Simulation summary

r2SCAN predicts that a P substitutional on Si (P_Si) in β-silicon nitride (charge -1, atom: N with 2 Si at 1.62 Å, 1.8 Å from the defect) has a QTAIM atomic charge of N in the ground state of -2.21 e and a N Bader charge variation ΔQ with respect to the perfect lattice of 0.10 e.